First-principles data

Task: estimate the DFT (r2SCAN) result for orthorhombic YPtZn2Ga (Imm2).
Answer: ρ × λ (worst axis) 13.5 ×10⁻¹⁶ Ω m²

Q: What does DFT (r2SCAN) give for tetragonal La8RhPt5 (I-4)?
A: The ρ × λ (worst axis) is 28.0 ×10⁻¹⁶ Ω m².

Q: What does DFT (r2SCAN) give for monoclinic Y3Cu4Si2 (C2/m)?
A: The ρ × λ (worst axis) is 24.3 ×10⁻¹⁶ Ω m².

Q: What does DFT (r2SCAN) give for La2Pd4Ge3Si (P-4m2)?
A: The ρ × λ (worst axis) is 26.8 ×10⁻¹⁶ Ω m².

Q: What does DFT (r2SCAN) give for orthorhombic Zr3Ir2Pd (Cmmm)?
A: The ρ × λ (worst axis) is 14.9 ×10⁻¹⁶ Ω m².

Q: What does DFT (r2SCAN) give for tetragonal YMnGe (P4/nmm)?
A: The ρ × λ (worst axis) is 245 ×10⁻¹⁶ Ω m².

Task: estimate the DFT (r2SCAN) result for orthorhombic Ca6Pd5Pt (Cmmm).
Answer: ρ × λ (worst axis) 23.0 ×10⁻¹⁶ Ω m²

Task: estimate the DFT (r2SCAN) result for Ca5Cu (Pmma).
Answer: ρ × λ (worst axis) 32.7 ×10⁻¹⁶ Ω m² and current spin polarisation P 14 %

Q: What does DFT (r2SCAN) give for YPdSn3 (I4mm)?
A: The ρ × λ (worst axis) is 59.8 ×10⁻¹⁶ Ω m².

Q: What does DFT (r2SCAN) give for orthorhombic Pr2AuP3 (Pnma)?
A: The ρ × λ (worst axis) is 276 ×10⁻¹⁶ Ω m².

Task: estimate the r2SCAN+rVV10 result for orthorhombic SbSe2 (Cmcm).
Answer: ρ × λ (worst axis) 31.2 ×10⁻¹⁶ Ω m²

Q: What does DFT (r2SCAN) give for trigonal Ba3YIn2O6 (P-3m1)?
A: The ρ × λ (worst axis) is 316 ×10⁻¹⁶ Ω m².

Q: What does DFT (r2SCAN) give for monoclinic Fe2Pd8Cu (C2/m)?
A: The ρ × λ (worst axis) is 18.0 ×10⁻¹⁶ Ω m² and the current spin polarisation P is 63 %.

Task: estimate the DFT (r2SCAN) result for tetragonal CaMg4Ag5 (P4/mmm).
Answer: ρ × λ (worst axis) 12.6 ×10⁻¹⁶ Ω m²

Task: estimate the DFT (r2SCAN) result for ScPt6Sn (P4/mmm).
Answer: ρ × λ (worst axis) 17.0 ×10⁻¹⁶ Ω m²

Task: estimate the r2SCAN+rVV10 result for orthorhombic Ca3YSb2 (Immm).
Answer: ρ × λ (worst axis) 237 ×10⁻¹⁶ Ω m²